r2SCAN run on tetragonal BiZr2O2 [#139] finished: EFG tensor eigenvalue V_zz for Bi = -29.5 ×10²¹ V/m², bismuth electric field gradient (EFG) asymmetry parameter = 0.00, absolute value of the nuclear quadrupole coupling constant of bismuth = 301 MHz, highest pure quadrupole resonance frequency of bismuth = 50.2 MHz, EFG tensor eigenvalue V_zz for Zr = -1.47 ×10²¹ V/m², zirconium electric field gradient (EFG) asymmetry parameter = 0.00
r2SCAN run on Gd(SO4)F [Pnma] finished: EFG tensor eigenvalue V_zz for Gd = -13.3 ×10²¹ V/m², gadolinium electric field gradient (EFG) asymmetry parameter = 0.11, absolute value of the nuclear quadrupole coupling constant of gadolinium = 409 MHz, highest pure quadrupole resonance frequency of gadolinium = 205 MHz, EFG tensor eigenvalue V_zz for S = 1.85 ×10²¹ V/m², sulfur electric field gradient (EFG) asymmetry parameter = 0.73
r2SCAN+rVV10 run on tetragonal ZrSnPo [#129] finished: EFG tensor eigenvalue V_zz for Zr = -5.18 ×10²¹ V/m², zirconium electric field gradient (EFG) asymmetry parameter = 0.00, absolute value of the nuclear quadrupole coupling constant of zirconium = 22.0 MHz, highest pure quadrupole resonance frequency of zirconium = 6.61 MHz, EFG tensor eigenvalue V_zz for Sn = -19.8 ×10²¹ V/m², tin electric field gradient (EFG) asymmetry parameter = 0.00
r2SCAN run on cubic Ra2YOsO6 [#225] finished: EFG tensor eigenvalue V_zz for Ra = 0.49 ×10²¹ V/m², radium electric field gradient (EFG) asymmetry parameter = 0.00, EFG tensor eigenvalue V_zz for Y = -0.27 ×10²¹ V/m², yttrium electric field gradient (EFG) asymmetry parameter = 0.00, EFG tensor eigenvalue V_zz for Os = 0.00 ×10²¹ V/m², EFG tensor eigenvalue V_zz for O = 5.68 ×10²¹ V/m²
r2SCAN run on monoclinic Ca2Mg3Zn4 [#12] finished: EFG tensor eigenvalue V_zz for Ca = -0.58 ×10²¹ V/m², calcium electric field gradient (EFG) asymmetry parameter = 0.52, absolute value of the nuclear quadrupole coupling constant of calcium = 0.574 MHz, highest pure quadrupole resonance frequency of calcium = 0.120 MHz
r2SCAN run on monoclinic ordered K2Cd0.5Zn0.5Ge [#12] finished: EFG tensor eigenvalue V_zz for K = -1.14 ×10²¹ V/m², potassium electric field gradient (EFG) asymmetry parameter = 0.36, absolute value of the nuclear quadrupole coupling constant of potassium = 1.67 MHz, highest pure quadrupole resonance frequency of potassium = 0.852 MHz, EFG tensor eigenvalue V_zz for Cd = -26.8 ×10²¹ V/m², cadmium electric field gradient (EFG) asymmetry parameter = 0.25
r2SCAN run on CoRuRh2 [Pmmm] finished: EFG tensor eigenvalue V_zz for Co = -2.22 ×10²¹ V/m², cobalt electric field gradient (EFG) asymmetry parameter = 0.75, absolute value of the nuclear quadrupole coupling constant of cobalt = 22.5 MHz, highest pure quadrupole resonance frequency of cobalt = 4.54 MHz, EFG tensor eigenvalue V_zz for Ru = 1.29 ×10²¹ V/m², ruthenium electric field gradient (EFG) asymmetry parameter = 0.32
r2SCAN run on tetragonal In8Bi [#139] finished: EFG tensor eigenvalue V_zz for Bi = 20.1 ×10²¹ V/m², bismuth electric field gradient (EFG) asymmetry parameter = 0.00, absolute value of the nuclear quadrupole coupling constant of bismuth = 206 MHz, highest pure quadrupole resonance frequency of bismuth = 34.3 MHz
r2SCAN run on tetragonal ZrPd7Al2 [#139] finished: EFG tensor eigenvalue V_zz for Zr = -1.26 ×10²¹ V/m², zirconium electric field gradient (EFG) asymmetry parameter = 0.00, absolute value of the nuclear quadrupole coupling constant of zirconium = 5.37 MHz, highest pure quadrupole resonance frequency of zirconium = 1.61 MHz, EFG tensor eigenvalue V_zz for Al = -0.28 ×10²¹ V/m², aluminum electric field gradient (EFG) asymmetry parameter = 0.00
r2SCAN+rVV10 run on cubic Cs2SrPbCl6 [#225] finished: EFG tensor eigenvalue V_zz for Cs = 0.00 ×10²¹ V/m², EFG tensor eigenvalue V_zz for Sr = 0.00 ×10²¹ V/m², EFG tensor eigenvalue V_zz for Pb = 0.00 ×10²¹ V/m², EFG tensor eigenvalue V_zz for Cl = 4.15 ×10²¹ V/m², chlorine electric field gradient (EFG) asymmetry parameter = 0.00, absolute value of the nuclear quadrupole coupling constant of chlorine = 8.20 MHz
r2SCAN run on ScAlSn [Cmcm] finished: EFG tensor eigenvalue V_zz for Sc = -1.08 ×10²¹ V/m², scandium electric field gradient (EFG) asymmetry parameter = 0.94, absolute value of the nuclear quadrupole coupling constant of scandium = 5.74 MHz, highest pure quadrupole resonance frequency of scandium = 1.11 MHz, EFG tensor eigenvalue V_zz for Al = 1.82 ×10²¹ V/m², aluminum electric field gradient (EFG) asymmetry parameter = 0.88
r2SCAN run on orthorhombic Sc2ZrN3 [#71] finished: EFG tensor eigenvalue V_zz for Sc = -0.17 ×10²¹ V/m², scandium electric field gradient (EFG) asymmetry parameter = 0.75, absolute value of the nuclear quadrupole coupling constant of scandium = 0.880 MHz, highest pure quadrupole resonance frequency of scandium = 0.177 MHz, EFG tensor eigenvalue V_zz for Zr = -0.44 ×10²¹ V/m², zirconium electric field gradient (EFG) asymmetry parameter = 0.73
r2SCAN run on trigonal La2Ga6Al [#164] finished: EFG tensor eigenvalue V_zz for La = 1.27 ×10²¹ V/m², lanthanum electric field gradient (EFG) asymmetry parameter = 0.00, absolute value of the nuclear quadrupole coupling constant of lanthanum = 6.35 MHz, highest pure quadrupole resonance frequency of lanthanum = 1.36 MHz, EFG tensor eigenvalue V_zz for Ga = 5.82 ×10²¹ V/m², gallium electric field gradient (EFG) asymmetry parameter = 0.99
r2SCAN+rVV10 run on rhombohedral MnIn2Se2S2 [#160] finished: EFG tensor eigenvalue V_zz for Mn = 6.86 ×10²¹ V/m², manganese electric field gradient (EFG) asymmetry parameter = 0.05, absolute value of the nuclear quadrupole coupling constant of manganese = 54.7 MHz, highest pure quadrupole resonance frequency of manganese = 16.4 MHz
r2SCAN run on Ba2InZrO6 [P4/mmm] finished: EFG tensor eigenvalue V_zz for Ba = -0.11 ×10²¹ V/m², barium electric field gradient (EFG) asymmetry parameter = 0.00, absolute value of the nuclear quadrupole coupling constant of barium = 0.618 MHz, highest pure quadrupole resonance frequency of barium = 0.309 MHz, EFG tensor eigenvalue V_zz for In = 1.24 ×10²¹ V/m², indium electric field gradient (EFG) asymmetry parameter = 0.00
r2SCAN run on rhombohedral ordered Ta1.5Nb1.5Ir [#155] finished: EFG tensor eigenvalue V_zz for Ta = 15.2 ×10²¹ V/m², tantalum electric field gradient (EFG) asymmetry parameter = 0.00, absolute value of the nuclear quadrupole coupling constant of tantalum = 1166 MHz, highest pure quadrupole resonance frequency of tantalum = 250 MHz, EFG tensor eigenvalue V_zz for Nb = 7.80 ×10²¹ V/m², niobium electric field gradient (EFG) asymmetry parameter = 0.00